Calculated properties

Crystal	Symmetry	System	Functional	Remark	Result
SnZrPd2	Fm-3m, cubic	-	r²SCAN	has imaginary modes	most imaginary phonon frequency -32 cm-1; highest phonon frequency 186 cm-1
rhodium(III) oxide	R-3c, rhombohedral	-	r²SCAN	-	static dielectric constant 16.2
NiFe2(PO4)2	P21/c	at 300 K	r2SCAN+U	-	frequency below which heat is carried in 100 nm grains (50%) 82 cm-1; frequency below which heat is carried in 100 nm grains (90%) 182 cm-1
BaSb3	C2/m, monoclinic	-	r2SCAN+rVV10	-	mean phonon frequency (Ba) 80 cm-1; mean phonon frequency (Sb) 102 cm-1
ZnAg2O4	I4_1/a, tetragonal	-	r²SCAN	has imaginary modes; without LO-TO splitting	highest zone-center phonon 599 cm⁻¹
ScY2Na3Se6	C2/m, monoclinic	-	r2SCAN+rVV10	-	highest phonon frequency 266 cm-1; highest longitudinal phonon frequency at gamma 266 cm-1; mean phonon frequency 146 cm-1; Debye temperature of the mean phonon frequency 280 K; widest phonon gap 0 cm-1; zero point energy 27.1 meV/atom
orthorhombic palladium disulfide	Pbca, orthorhombic	-	HSE06 + spin-orbit coupling	-	undoped conductivity over relaxation time (600 K) 0.0024 ×10¹⁸ per Ω m s; undoped conductivity over relaxation time (900 K) 0.066 ×10¹⁸ per Ω m s
Mg3LaAs3	R-3, rhombohedral	600 K	r2SCAN+rVV10	-	lattice thermal conductivity within one 100 nm grain (a) 1.5 W/(m K); lattice thermal conductivity within one 100 nm grain (b) 1.5 W/(m K); lattice thermal conductivity within one 100 nm grain (c) 1.5 W/(m K)